Computed values

According to r2SCAN+rVV10 on rescaled rev-vdW-DF2 geometries, In_Al in NiAl(110) (top surface layer, Al/Ni-terminated) (remark: the same calculation in rev-vdW-DF2 missed its lab check on pure metals) has a substitution energy (In taken from gaseous InH3 minus 3/2 H2, Al returned to solid Al) of -1.78 eV and a segregation energy (from the like site 4.2 Å deep, negative if this site is favored) of -1.29 eV.
At the transition-state theory on r2SCAN+rVV10 level, the reaction Si3H8(g) → Si2H5* + SiH3* (dissociative adsorption) at neighbouring atoms of two dimers in one row (bare Ge and bare Ge) on H/Si(001)-(2×1), H-covered everywhere but the reaction site (periodic surface cell, 2.36 nm²) (remark: this method missed its lab check on barriers) shows a log10 of the rate of crossing the barrier in s⁻¹ (from the gas at 1 Torr, per free site, 400 °C) of 1.5, a log10 of the rate of crossing the barrier in s⁻¹ (from the gas at 1 Torr, per free site, 600 °C) of 1.2, a log10 of the rate of crossing the barrier in s⁻¹ (from the gas at 1 Torr, per free site, 800 °C) of 1.0, a log10 of the rate of crossing the barrier in s⁻¹ (from the gas at 1 Torr, per free site, 1000 °C) of 1.0, a log10 of the rate constant of crossing the barrier in s⁻¹ (from the adsorbed state, 400 °C) of 9.5 and a log10 of the rate constant of crossing the barrier in s⁻¹ (from the adsorbed state, 600 °C) of 9.9.
According to DFT-PBEsol, Ta at the Σ7 (321)[$\bar{1}$11] symmetric tilt grain boundary in bcc Mo (one segregated atom for every 0.93 nm² of boundary) (remark: only its sign in r2SCAN was checked against measurements) has a Rice-Wang change in the work of separation per solute atom (negative if embrittling) (solute left where the cleavage finds it) of 0.21 eV.
According to DFT-r2SCAN, an O atom (bonded to 1 In and 2 Ga; 3.00 Å from the defect) at an O vacancy holding one H (charge +1; as H on metal; the missing O was bonded to 1 In and 2 Zn; nearest metals In at 1.9 Å, Zn at 2.2 Å, Zn at 2.3 Å, Zn at 3.3 Å and In at 4.1 Å) in low-density a-InGaZnO$_{4}$ (ρ = 5.24 g/cm³) (remark: not checked against measurements; a learned potential made the glass; includes a lasting rearrangement of the glass; without the cell's charged background, about 0.2 eV higher per unit of positive charge; with the core hole its sign may differ) has an initial-state O 1s binding-energy shift (relative to its element's mean in the defect-free film) of 0.16 eV and an initial-state O 1s binding-energy shift (relative to the same atom without the defect) of 0.25 eV.
At the ωB97X-D3(BJ) level, gaseous NbCl2⁺ (triplet, cation of: niobium dichloride) shows a Hirshfeld charge on the Nb atom of 1.01 e, a Hirshfeld charge on each Cl atom of -0.01 e, a Hirshfeld spin population on the Nb atom of 1.95 and a Hirshfeld spin population on each Cl atom of 0.02.
According to DD-r2SCAN, the O interstitial (O$_\text{i}$) in β-silicon nitride (net magnetization 1 μB (q = +1), 0 μB (q = 0), metastable geometry for q = 0) has a transition level above valence band (+1/0) of 1.33 eV and a transition level below conduction band (+1/0) of 5.62 eV.
According to HSE06//r2SCAN+rVV10, the reaction OH(surface) + 1/2 Cl2(g) → Cl(surface) + 1/2 O2(g) + 1/2 H2(g) on OH-covered anatase TiO$_{2}$(001) with 4.7 nm⁻² on-top OH, after one-for-one Cl-for-OH exchange of 3.1 OH nm⁻² (1.28 nm^2 surface supercell) (remark: not checked against measurements) has a mean reaction energy (from zero up to this coverage) of 1.64 eV.
At the PBE0-D3(BJ) level, the gas-phase reaction SiH3F → SiH2F + H (remark: not checked against measurements) shows a reaction enthalpy at 298 K of 372.8 kJ/mol and a reaction entropy at 298 K and 1 bar of 126 J/(mol K).
At the DFT-PBEsol level, As replacing C (As$_\text{C}$) in 4H-silicon carbide (space group No. 186) (4H, C(h) site, q = +1) shows an on-site force constant of As (softest direction) of 24.6 eV/Å², an on-site force constant of As (intermediate direction) of 25.1 eV/Å² and an on-site force constant of As (stiffest direction) of 25.1 eV/Å².
According to DFT-r2SCAN, an O atom (neighbours Zn at 1.90 Å (which has 4 O), Zn at 1.92 Å (4 O), Zn at 1.96 Å (4 O), In at 2.22 Å (5 O)) in amorphous indium zinc oxide with an atomic In:Zn ratio of 1:5 (defect-free quenched configuration #1) (remark: not checked against measurements; a learned potential made the glass) has an initial-state O 1s binding-energy shift (relative to its element's mean in the defect-free film) of 0.60 eV.
At the RPBE//rev-vdW-DF2 level, the reaction Ru(EtCp)2* + O* → Ru(EtCp)* + cyclo[C(CH2CH3)(O)CHCHCHCH]* on Ru(0001) (remark: the path may rise further; only an estimate, as no saddle converged) shows an activation barrier from the separately adsorbed reactants of 1.22 eV.
At the HSE06-D3(BJ)//r2SCAN+rVV10 level, the etch step (*NH)2(*O)SiF + HCl(g) → (*NH)(*O)SiClF···*NH2 (HCl adding across the Si-N back bond; NH in place of two of the site's O neighbours) on α-cristobalite SiO$_{2}$(101) with 4.9 ≡Si-OH per nm² (one OH per surface Si bearing it) (1.63 nm^2 surface supercell) (remark: not checked against measurements) shows an adsorption energy before reaction (negative if bound) of -0.39 eV and a reaction energy (from the separated reactants to the product) of -0.05 eV.
According to DD-PBE0, V_O defect in amorphous In-Ga-Zn oxide, In/Ga/Zn = 5/1/6 (sample #6 (162 atoms), Fermi level at the CBM, relative to ½O$_{2}$) (remark: a learned potential made the glass; not checked against measurements) has a formation energy at the most stable site (charge +2) of 2.81 eV and a formation energy at the most stable site (charge 0) of 2.47 eV.
According to r2SCAN-D4/SMD//B3LYP-D4, aqueous Si-C bond breaking with water as the reactant (Si(OH)$_{3}$-CH$_{2}$SiH$_{3}$ cluster for SiC or SiCO) (2 further explicit waters, in pure water, a second alternative to the lowest path found, dissociative path) (remark: this method missed its lab check) has a Gibbs energy barrier at 25 °C (largest rise from the reactants or any minimum reached first) of 182.8 kJ/mol.
At the optB88-vdW//rev-vdW-DF2 level, CH$_{2}$* → CH* + H* on Ir(111) already carrying 3.9 × 10¹⁴ C adatoms/cm² (cell cross-section 1.03 nm^2) (remark: the same calculation in rev-vdW-DF2 missed its lab check on clean surfaces' barriers; the search may have missed a lower arrangement of the layer; the clean surface's value is doubtful) shows an energy of the transition state less that on the clean surface, both relative to the gas of 0.32 eV.
At the DD-PBE0 on HSE06 geometries level, a native O interstitial (O$_\text{i}$) in m-zirconia (charge -1, spin 1/2, about C1 symmetry, nucleus: Zr with 8 O at 2.06 to 2.37 Å, 2.36 Å from the atom with the most spin) (remark: this charge is never the stable one) shows a quadrupole coupling eQVzz/h of ⁹¹Zr of -33.8 MHz and a net spin on the atom (in its Voronoi cell) of -0.004 electrons.
At the rev-vdW-DF2 level, the reaction cyclo[CCH2CH2CHCHCH2CH2CH]* → cyclo[CCH2CH2CHCHCHCH2CH]* + H* on Al-terminated θ-CuAl2(001) (remark: this method missed its lab check) shows an activation barrier from the adsorbed reactant of 1.19 eV.
According to rev-vdW-DF2, Hdmap adsorbed on Ni/Si-terminated NiSi(010) (axes b < a < c) (Hdmap: 1-dimethylamino-2-propanol) has a shortest bond from adsorbate O to surface Si of 1.86 Å, a shortest bond from adsorbate N to surface Ni of 2.24 Å, a C-C bond length within the adsorbate of 1.52 Å, a C-O bond length within the adsorbate of 1.47 Å and a C-N bond length within the adsorbate of 1.48 Å.
According to ωB97M-V//r2SCAN+rVV10, adsorbed AlCl3 on clean AlN(10-10) (adsorbed without dissociation, 1.08/nm²) (remark: not checked against measurements; counts from the monomer, though the vapour can be largely dimers; at best metastable, as a reacted form is lower in r2SCAN+rVV10) has an adsorption energy (negative if bound) of -4.40 eV.
According to r2SCAN on r2SCAN+rVV10 geometries, an O atom (in C5MoO5; bonded to C; one of 5 alike) of the adsorbed product of the step Mo(CO)6 → Mo(CO)5* + CO* on bare Cu(111) (coverage 1.14 per nm²) (remark: the product may have lower forms) has a Bader charge of O (ground state) of -1.15 e, a Bader charge of O (with the core hole, counting its charge) of -0.74 e, an adsorbate's gain of Bader electrons with the core hole (which overstates the charge transfer) of 0.81 and a range of the initial-state O 1s shifts over the like atoms (highest less lowest) of 0.11 eV.
According to LC-ωPBE-D3(BJ)/SMD//B3LYP-D4, H$_{2}$SO$_{4}$ attack on a TaO(OH)$_{2}$-OTaO(OH)$_{2}$ cluster representing Ta$_{2}$O$_{5}$ with Ta–O bond rupture in aqueous medium (3 more waters included explicitly, 1 mol dm⁻³ etchant with its components already associated, metal first takes up the new ligand) (remark: this method missed its lab check; includes the metal's uptake of water; the metal may hold too few waters; forms with a further bridge, which can be much lower, were left out) has a Gibbs energy of the reactant complex relative to the separated reactants (25 °C) of -106.8 kJ/mol, a Gibbs energy of the first transition state relative to the separated reactants (Ta-O forms and H transfer, 25 °C) of -95.8 kJ/mol, a Gibbs energy of the first intermediate relative to the separated reactants (with the bond whole and a new group other than water on the metal, 25 °C) of -142.9 kJ/mol, a Gibbs energy of the second transition state relative to the separated reactants (H transfer, 25 °C) of -110.8 kJ/mol, a Gibbs energy of the second intermediate relative to the separated reactants (with the bond whole and a new group other than water on the metal, 25 °C) of -116.6 kJ/mol and a Gibbs energy of the third intermediate relative to the separated reactants (with the bond whole and a new group other than water on the metal, 25 °C) of -88.3 kJ/mol.
According to DFT (LDA), wurtzite AlN co-doped with Be (4.17% of cation sites) and Hf (4.17% of cation sites) (no applied stress, one SQS realization with cell contents Al$_{44}$Be$_{2}$Hf$_{2}$N$_{48}$, uniformly poled (one domain)) (remark: not checked against measurements) has a piezoelectric constant e33 of 1.79 C/m², a piezoelectric constant e31 of -0.66 C/m², a piezoelectric constant e15 of -0.34 C/m² and a piezoelectric constant e31,f of a clamped film of -1.29 C/m².
At the r2SCAN-D4//PBE0-D3(BJ) level, the gas-phase reaction SbH2(NEtMe) → SbH + HNEtMe (remark: not checked against measurements) shows a reaction enthalpy at 298 K of 68.3 kJ/mol.
According to rev-vdW-DF2, an ordered monolayer of the thiol C10H5F17S (R-SH → RS* + H*, R = 1H,1H,2H,2H-perfluorodecyl, H* on a surface anion) on bare (111) surface of Cu$_{2}$O (packing density 2.15 molecules/nm², 2 per supercell) (remark: this kind of calculation missed its lab check; such tilts were far too large; a non-stoichiometric surface may be more stable; includes a rearrangement of the surface) has a mean tilt of the tails from the surface normal of 58 degrees.
At the PBEsol + Boltzmann transport with a constant mean free path level, CaCoSi (space group P4/nmm) (r2SCAN structure) (remark: the same calculation in r2SCAN missed its lab check; without dispersion, so weakly bound layers or chains may lie too far apart) shows an apparent carrier density from the size of the mean Hall coefficient at 295 K of 2.72 ×10²² cm⁻³ and a Hall mobility at 295 K per nm of mean free path of 1.49 cm²/(V s).
At the PBE0-D4//rev-vdW-DF2 level, solid-phase AlCl3 (structure: layered, space group: C2/m, formula units per primitive cell: 2) (remark: the same calculation in rev-vdW-DF2 missed its lab check on differences between like compounds; melting and decomposition are ignored) shows a log10 of the vapor pressure in Pa (25 °C) of -5.0, a log10 of the vapor pressure in Pa (100 °C) of -0.3, a log10 of the vapor pressure in Pa (150 °C) of 1.9, a log10 of the vapor pressure in Pa (200 °C) of 3.6 and a sublimation temperature at a vapor pressure of 1 Torr of 429 K.
According to scalar-relativistic CCSD(T), an isolated pair of neutral Xe atoms (lowest electronic state found, relative to the separate atoms) (remark: the same calculation in r2SCAN missed its lab check on noble gases' repulsion below 80 eV) has an interaction energy (0.8 Å apart) of 835.1 eV, an interaction energy (0.9 Å apart) of 543.9 eV, an interaction energy (1 Å apart) of 362.3 eV, an interaction energy (1.1 Å apart) of 249.5 eV, an interaction energy (1.2 Å apart) of 176.9 eV and an interaction energy (1.3 Å apart) of 128.3 eV.
At the DFT-HSE06 level, an O vacancy with added 2 F near the interface of Al2O3 on GaN(0001) (amorphous Al$_{2}$O$_{3}$ on GaN(0001) (Ga face), interface no. 1, 0.8 Å from the interface into the Al$_{2}$O$_{3}$) (remark: one site in one model) shows a net spin moment (charge state 0) of 0.00 μB.
At the DD-r2SCAN + one-dimensional multiphonon theory with HSE06 coupling level, interstitial C in monoclinic HfO2 (space group P21/c) (net spin 0 μB at charge 0 and 1 μB at charge -1, in a metastable form at charge 0) (remark: a lower electronic state was found; one charge is never the lowest (negative U); depends on where the coupling is taken; such values missed their lab check badly, and real capture can be far faster) shows a direct multiphonon capture cross-section at 300 K (electron capture at charge 0) of 1.1e-16 cm².
At the rev-vdW-DF2 on r2SCAN+rVV10 geometries level, one Ti atom on defect-free freestanding single-layer 1T-ZrS$_{2}$ (remark: the same calculation in r2SCAN+rVV10 missed its lab check; may not be converged) shows a binding energy (at its deepest site, against the free atom, positive if bound) of 5.17 eV and an energy relative to the free atom (at the transition state for passing through) of -2.71 eV.
At the ωB97M-V/SMD//B3LYP-D4 level, intermediate INT1 of aqueous-phase Si–N bond scission by OH⁻ in the Si3N4 model cluster Si(OH)$_{3}$-NHSiH$_{3}$ (3 further explicit waters, etchant at 1 mol/L, associative path; at this point: adduct) shows a Si-N Wiberg bond order (bond to the leaving group) of 0.72, an intrinsic atomic orbital charge on the central Si of 1.82 e and an intrinsic atomic orbital charge on the leaving N of -1.19 e.
At the LDA + Kubo-Greenwood on PBEsol geometries level, randomly distributed O interstitials in ruthenium aluminide (space group No. 221) (mean over directions with stationary atoms, 2.8 defects for every 100 sites of the host lattice) (remark: not checked against measurements) shows a residual resistivity of 13.9 μΩ cm and a residual resistivity per defect concentration of 4.9 μΩ cm per % of sites.